DFT results

a single Ti adatom on Ti(0001) under 3% of biaxial tension by DFT-PBEsol -> nearest Ti neighbor distance at the minimum-energy binding site 2.23 angstrom, perpendicular height over the clean surface's highest atom, in the most favorable site 1.78 angstrom, adatom local spin magnetic moment, magnitude, by Hirshfeld analysis at the energetically most favorable site 1.22 μ_B